Computed values

CrLa₂O₆Zn (space group R3̄), neutral point defect V_La, 40-atom supercell by r²SCAN+rVV10 → total spin magnetic moment of the cell 5 Bohr magnetons, largest atomic spin magnetic moment 1.566 Bohr magnetons
ferroelectric lithium tantalate, point defect Sc_Ta, 1 in every 14 substituted by PBEsol → total spin magnetic moment of the cell 2 Bohr magnetons, largest atomic spin magnetic moment 0.356 Bohr magnetons
Ca₃OSi (space group Imma), point defect Cr_Ca (10-fold site), 16.7% Cr doping by r2SCAN → total spin magnetic moment of the cell 4.016 Bohr magnetons, largest atomic spin magnetic moment 3.354 Bohr magnetons
H2CuFe2As2O10 (space group P-1), neutral O vacancy (next to 1 As and 1 Fe), 34-atom cell by r²SCAN+rVV10 (remark: not the ground state) → total spin magnetic moment of the cell 22 Bohr magnetons, largest atomic spin magnetic moment 4.038 Bohr magnetons
Al₄Ga₄SSe₇ (space group P3m1), neutral point defect Se_Ga (site 3 of 4), 48-atom supercell by r²SCAN+D3(BJ)-ATM → total spin magnetic moment of the cell 1 Bohr magnetons, largest atomic spin magnetic moment 0.202 Bohr magnetons
Mo₂O₉Zn₃ (space group P2₁/m), point defect Bi_Zn (site 2 of 3), 1 in every 6 substituted by SOGGA11 → total spin magnetic moment of the cell 1 Bohr magnetons
F₆HfMn (space group Fm3̄m), neutral point defect V_Hf, 32-atom supercell by r2SCAN → total spin magnetic moment of the cell 16 Bohr magnetons, largest atomic spin magnetic moment 4.207 Bohr magnetons
calcium orthostannate (space group Pbam), point defect Ir_Sn, 1 in every 4 substituted by SCAN+rVV10 → total spin magnetic moment of the cell 0.999 Bohr magnetons, largest atomic spin magnetic moment 0.692 Bohr magnetons
RbSTl (space group R3m), neutral point defect Hᵢ, 36-atom supercell by r2SCAN → total spin magnetic moment of the cell 1 Bohr magnetons, largest atomic spin magnetic moment 0.125 Bohr magnetons
La₂O₄Zn (space group P1̄), point defect As_O (site 4 of 4), 1 in every 16 substituted by PBEsol → total spin magnetic moment of the cell 1 Bohr magnetons, largest atomic spin magnetic moment 0.339 Bohr magnetons
rock salt strontium oxide (space group Fm3̄m), point defect As_O, 1 in every 16 substituted by PBEsol+SOC (remark: doubtful) → total spin magnetic moment of the cell 0.980 Bohr magnetons
CuH6N2Br (space group C2/c), Te substituting for Br, 25% Te by MS-B86bl → total spin magnetic moment of the cell 0.999 Bohr magnetons, largest atomic spin magnetic moment 0.235 Bohr magnetons
CsIF6 (space group R-3), O substituting for F, 1 in 18 by PBEsol → total spin magnetic moment of the cell 1 Bohr magnetons, largest atomic spin magnetic moment 0.209 Bohr magnetons
F₅VZn (space group C2/c), neutral point defect v_F (site 2 of 3), 28-atom supercell by PBEsol → total spin magnetic moment of the cell 9 Bohr magnetons, largest atomic spin magnetic moment 1.901 Bohr magnetons
GeIn₆N₈Zn (space group Pm), point defect Cd_In (site 6 of 6), 1 in every 12 substituted by r2SCAN (remark: doubtful) → total spin magnetic moment of the cell 0.161 Bohr magnetons, largest atomic spin magnetic moment 0.060 Bohr magnetons
GeLa₂MoO₈ (space group I4̄), point defect In_Ge, 1 in every 5 substituted by r2SCAN → total spin magnetic moment of the cell 1 Bohr magnetons, largest atomic spin magnetic moment 0.134 Bohr magnetons
CaFO (space group C2/m), point defect Cl_O, 1 in every 8 substituted by AM05 → total spin magnetic moment of the cell 1 Bohr magnetons, largest atomic spin magnetic moment 0.598 Bohr magnetons
Ba2RuInO6 (space group Fm-3m), Sn substituting for In, 1 in 4 by LDA (remark: not the ground state) → total spin magnetic moment of the cell 11.07 Bohr magnetons, largest atomic spin magnetic moment 1.752 Bohr magnetons
CuAlTe2 (space group I-42d), Mn substituting for Al, 1 in 10 by r²SCANh → total spin magnetic moment of the cell 4 Bohr magnetons, largest atomic spin magnetic moment 4.490 Bohr magnetons
In2Ge2O7 (space group Fd-3m), B substituting for Ge, 1 in 8 by AM05 → total spin magnetic moment of the cell 0.999 Bohr magnetons, largest atomic spin magnetic moment 0.311 Bohr magnetons
Mo₃RbS₃ (space group P6₃/m), point defect Mn_Mo, 8.33% Mn doping by PBEsol (remark: doubtful) → total spin magnetic moment of the cell 0.353 Bohr magnetons, largest atomic spin magnetic moment 0.810 Bohr magnetons
CuBiIn4Se8 (space group R3m), neutral In vacancy (4-fold site), 28-atom cell by optB86b-vdW (remark: doubtful: the moment doesn't fit the electron count, so bands are partly filled on this k-mesh) → total spin magnetic moment of the cell 0.714 Bohr magnetons, largest atomic spin magnetic moment 0.089 Bohr magnetons
β-tellurium trioxide, point defect P_O, 1 in every 24 substituted by TASK → total spin magnetic moment of the cell 0.996 Bohr magnetons, largest atomic spin magnetic moment 0.131 Bohr magnetons
delafossite AgInO2 (space group R-3m), W substituting for Ag, 1 in 7 by r²SCAN+rVV10 (remark: doubtful: the moment doesn't fit the electron count, so bands are partly filled on this k-mesh) → total spin magnetic moment of the cell 1.518 Bohr magnetons, largest atomic spin magnetic moment 0.624 Bohr magnetons